Calculated properties

r²SCAN predicts that Sr_{Zr}–Fᵢ in monoclinic zirconium(IV) oxide (space group P2₁/c, no. 14) (charge -3, atom: O with 3 Zr at 1.99 to 2.82 Å, 1 O at 2.41 Å, 1 Sr at 2.43 Å and 1 F at 2.44 Å, 2.4 Å from the defect) has a QTAIM atomic charge of O in the ground state of -1.28 e and a shift in the QTAIM atomic charge of O from its value in the defect-free crystal of 0.02 e.